Simulation summary

1. Ca6Pt5 (space group C2/m): r²SCAN calculated density 7.43 g/cm^3, formation energy ΔEcp relative to the most competing phases 46 meV/atom, E_coh 4.62 eV per atom, density of states at the Fermi energy 0.28 per eV per atom
2. TcSi (space group P2_13): r²SCAN calculated density 7.83 g/cm^3, formation energy ΔEcp relative to the most competing phases -18 meV/atom, E_coh 5.98 eV per atom, density of states at the Fermi energy 0.68 per eV per atom [experiment: density 7.848 g/cm³ (X-ray)]
3. TiGeSi (space group Cmcm): r2SCAN+rVV10 calculated density 5.48 g/cm^3, formation energy ΔEcp relative to the most competing phases 36 meV/atom, E_coh 5.11 eV per atom, density of states at the Fermi energy 0.23 per eV per atom
4. Pd5SnTe2 (space group I4/mmm): r²SCAN calculated density 9.20 g/cm^3, formation energy ΔEcp relative to the most competing phases -1 meV/atom, E_coh 3.99 eV per atom, density of states at the Fermi energy 0.38 per eV per atom
5. DyIrSi (space group Pnma): r²SCAN calculated density 11.92 g/cm^3, formation energy ΔEcp relative to the most competing phases -23 meV/atom, density of states at the Fermi energy 0.34 per eV per atom
6. CeThN2 (space group R-3m): r2SCAN+rVV10 calculated density 9.86 g/cm^3, formation energy ΔEcp relative to the most competing phases 2 meV/atom, E_coh 6.86 eV per atom, density of states at the Fermi energy 0.58 per eV per atom
7. ordered In0.5Al0.5O (space group R-3m): r²SCAN calculated density 6.16 g/cm^3, formation energy ΔEcp relative to the most competing phases 66 meV/atom, E_coh 5.31 eV per atom, density of states at the Fermi energy 0.00 per eV per atom
8. Ca3WO6 (space group P21/c): r2SCAN+U calculated density 5.17 g/cm^3, formation energy ΔEcp relative to the most competing phases 8 meV/atom
9. Sr2YTaO6 (strontium yttrium tantalate) (space group I4/m): r²SCAN calculated density 6.36 g/cm^3, formation energy ΔEcp relative to the most competing phases 16 meV/atom, E_coh 6.71 eV per atom
10. Tm2Co3Si5 (space group C2/c): r²SCAN calculated density 7.63 g/cm^3, formation energy ΔEcp relative to the most competing phases -22 meV/atom, density of states at the Fermi energy 0.37 per eV per atom
11. CeB6 (cerium hexaboride) (space group Pm-3m): r²SCAN calculated density 4.84 g/cm^3, formation energy ΔEcp relative to the most competing phases -69 meV/atom, E_coh 6.46 eV per atom, density of states at the Fermi energy 0.34 per eV per atom [experiment: density 4.87 g/cm³ (cubic)]
12. Ho4CdS2 (space group Cmcm): r²SCAN calculated density 8.17 g/cm^3, formation energy ΔEcp relative to the most competing phases 1 meV/atom, density of states at the Fermi energy 0.64 per eV per atom
13. Cu16Zn8Sn7WS32 (space group Cm): r2SCANh calculated density 4.70 g/cm^3, formation energy ΔEcp relative to the most competing phases 37 meV/atom
14. Al2VO5 (space group Cmcm): r²SCAN calculated density 3.83 g/cm^3, formation energy ΔEcp relative to the most competing phases 50 meV/atom, E_coh 6.26 eV per atom
15. FeZrI6 (space group P-31c): r2SCAN+rVV10 calculated density 5.14 g/cm^3, formation energy ΔEcp relative to the most competing phases 12 meV/atom, E_coh 3.23 eV per atom
16. Si2BAs (space group R3m): r2SCAN+rVV10 calculated density 3.50 g/cm^3, formation energy ΔEcp relative to the most competing phases 184 meV/atom, E_coh 4.67 eV per atom
17. Gd2O3 (space group Ia-3): r²SCAN calculated density 7.64 g/cm^3, formation energy ΔEcp relative to the most competing phases -473 meV/atom, E_coh 7.03 eV per atom [experiment: density 7.6 g/cm³ (X-ray density)]
18. Li2ZrO3 (space group C2/c): r2SCAN+rVV10 calculated density 4.16 g/cm^3, formation energy ΔEcp relative to the most competing phases 35 meV/atom, E_coh 5.91 eV per atom [experiment: Li2ZrO3 (Cc): density 4.09 g/cm³ (directly measured, not X-ray density)]
19. Ti3NbPb2C2 (space group P3m1): r²SCAN calculated density 8.88 g/cm^3, formation energy ΔEcp relative to the most competing phases 23 meV/atom, E_coh 5.77 eV per atom, density of states at the Fermi energy 0.61 per eV per atom
20. CdI2-type zirconium ditelluride: r2SCAN+D4 calculated density 6.08 g/cm^3, density of states at the Fermi energy 0.169 per eV per atom [experiment: density 6.38 g/cm³]
21. AgSbBr4 (space group P2/c): r2SCAN+rVV10 calculated density 4.96 g/cm^3, formation energy ΔEcp relative to the most competing phases 12 meV/atom, E_coh 2.54 eV per atom
22. BeHgGe2P4 (space group I-4): r²SCAN calculated density 5.02 g/cm^3, formation energy ΔEcp relative to the most competing phases 39 meV/atom, E_coh 3.34 eV per atom
23. η-carbide Ti3NiAl2C: r²SCAN calculated density 4.80 g/cm^3, formation energy ΔEcp relative to the most competing phases -50 meV/atom, E_coh 5.53 eV per atom, density of states at the Fermi energy 0.81 per eV per atom
24. ordered Sr0.8Ca0.2O (space group C2/m): r²SCAN calculated density 4.74 g/cm^3, formation energy ΔEcp relative to the most competing phases 19 meV/atom, E_coh 5.35 eV per atom